Computed values

1. aqueous cleavage of the Si-H bond of SiH(SiH3)2-H (a cluster model of silicon) by two HF, reactants plus 3 explicit H2O, preformed etchant complex conc. 1 M, associative mechanism: ωB97M-V/SMD//B3LYP-D4 (remark: this method missed its lab check; in ωB97M-V/SMD it lies below a neighboring minimum, so is no barrier from that side) ΔG(TS2, Si–H cleavage + H transfer) vs. separated reactants at 25 °C 91.0 kJ/mol